- Ba2Ga3Si3In2 (space group C2): PBEsol formation energy -0.29 eV per atom
- LaAg3Al2 (space group Cmmm): LAK (remark: doubtful: it includes the strain energy of another functional's geometry) formation energy -0.25 eV per atom
- RbCs2TeH (space group P4/mmm): MACE-MPA-0 (machine-learned potential) formation energy -0.68 eV per atom
- In3GaN4 (space group P-4m2): r²SCAN formation energy -0.19 eV per atom
- ScRuNiAl (space group F-43m): r²SCAN formation energy -0.69 eV per atom
- Mg4Rh3Ni (space group R-3m): PET-OMat-S (machine-learned potential) formation energy -0.39 eV per atom
- Ga4AlN2As3 (space group R3m): r²SCAN+SOC formation energy -0.25 eV per atom
- Ga4Al2P5Sb (space group P3m1): r²SCAN formation energy -0.45 eV per atom
- PdPt5Ag2 (space group Immm): PET-MAD-S 1.6 (machine-learned potential) formation energy -0.03 eV per atom
- Co4HfZrSi4 (space group Cmmm): r²SCAN+rVV10 formation energy -0.75 eV per atom
- ScTiCu4SiAl (space group P4/mmm): LAK formation energy -0.27 eV per atom
- YInSc2Ga2N6 (space group Cm): PET-OMat-S (machine-learned potential) formation energy -0.88 eV per atom
- Ca3Mg3Ge2O2 (space group Fmm2): TPSS (remark: doubtful: it includes the strain energy of another functional's geometry) formation energy -1.38 eV per atom
- CdInAsS (space group R3m): r²SCAN-L formation energy -0.55 eV per atom
- CaPd2Ga3 (space group P6/mmm): BLYP formation energy -0.58 eV per atom
- trisilver arsenide (space group Pmmn): optB88-vdW (remark: doubtful: it includes the strain energy of another functional's geometry) formation energy 0.11 eV per atom